formula & symmetry & method & result \\
\hline
TiNbCN & P-6m2 & DFT-PBEsol & formation energy from the elements -1.07 eV/atom \\
GeSi5 & P3m1 & DFT-PBEsol & a 3.868 Å; c 9.468 Å \\